Calculated properties

Ti2CN (#8) by PET-OMat-S (machine-learned potential) → volume 10 Å³/atom
TaSiC2 (#186) by PET-OMat-S (machine-learned potential) → volume 12 Å³/atom